First-principles data

Q: What does r2SCAN-D4/SMD//B3LYP-D4 give for the aqueous cleavage of the Ti-N bond of Ti(OH)3-NH2 (a cluster model of the oxidised surface of a nitride of Ti) by H3PO4 (3 further explicit waters, etchant at 1 mol/L, an alternative to the lowest path found, a path on which the metal first binds the new group) (remark: this method missed its lab check; the metal has fewer neighbors than in many solids, so may react far more easily than its film; the metal may hold too few waters; ωB97M-V's barriers on metals are below measured ones)?
A: The Gibbs free energy barrier at 25 °C (largest rise from the reactants or any preceding minimum) is 47.1 kJ mol⁻¹.

Task: estimate the LAK on r2SCAN geometries result for a Ga atom (bonded to 4 O; 3.28 Å from the defect) at an O vacancy holding one H (charge -1; as H on metal; the missing O was bonded to 3 In and 1 Ga; nearest metals Ga at 1.5 Å, Zn at 1.9 Å, Ga at 2.2 Å, Zn at 3.2 Å and Ga at 3.3 Å) in a-InGaZnO$_4$ (remark: such values missed their lab check; a learned potential made the glass; metals trap two of the electrons, and in HSE06 such forms are almost never as stable as charge +1).
Answer: ⁷¹Ga quadrupole coupling constant (C_Q) 11.7 MHz

Task: estimate the transition-state theory on r2SCAN+rVV10 with PBEsol's prefactor result for a single W adatom on Ru(0001) with In in a quarter of its top layer (remark: not checked against measurements; the slab's magnetism may be an artefact; the added element's arrangement is assumed; the prefactor is assumed, and may be tenfold off).
Answer: exchange rate per path with a surface atom at 25 °C 2.4e-29 s⁻¹, exchange rate per path with a surface atom at 100 °C 4.4e-21 s⁻¹, exchange rate per path with a surface atom at 250 °C 1.2e-11 s⁻¹ and exchange rate per path with a surface atom at 400 °C 1.9e-06 s⁻¹

Task: estimate the LDA result for parallel-stacked bilayer H-MoTe$_2$ (AbA BcB) (sites lettered from the bottom, anions in capitals, in an applied vertical field D/ε0, positive upward, atoms held fixed) (remark: not checked against measurements).
Answer: area-normalized OOP electronic polarizability over ε_0 (slope of the potential step ΔV vs. applied field) 12.65 angstrom